| Formula | Symmetry | Case | Theory | Result |
|---|---|---|---|---|
| monoclinic SrCaSn(PO4)2 (001) surface | P2_1/m | Sn-terminated, with O beneath, from the bulk band edges | HSE06 | ionization energy 6.47 eV |
| Ti2GeN | P63/mmc | (10-10) surface, ending in Ge (out of Ti2Ge) over 2 Ti (out of Ti2Ge) and 2 N | r2SCAN | tensile surface stress averaged over directions 2.7 N/m |
| rhombohedral ZrNI | R-3m | - | r²SCAN+rVV10 | exfoliation energy 18.2 meV/Å²; exfoliation energy 37 meV/atom; layer ionisation energy 5.44 eV |
| monoclinic PbTiO3 (001) surface | P2_1/m | O-terminated, with O and Pb beneath | r2SCAN | outer atoms move out from slab middle (O) 0.17 Å |